{"formula": "P₂Te₃", "sg": "C2/m, monoclinic", "xc": "HSE06+D3(BJ)", "remark": "doubtful: the gap is so narrow that the bands may be inverted", "hole conductivity effective mass (directional harmonic mean) [m_e]": 0.110}
{"formula": "Ge₂Ru₆SnZr₃", "sg": "Immm, orthorhombic", "xc": "PET-OMat-S (machine-learned potential)", "incompressibility [GPa]": 198}
{"formula": "ReSTe", "sg": "P-6m2, hexagonal", "xc": "r2SCAN+rVV10", "lowest zone-center optical phonon frequency (negative if imaginary) [cm^-1]": 23.74}
{"formula": "AlCu₂Ni", "sg": "I4/mmm, tetragonal", "xc": "EAM (force field)", "remark": "doubtful: it relaxed to a cell whose proportions differ from the given one's by over 8%", "incompressibility [GPa]": 75}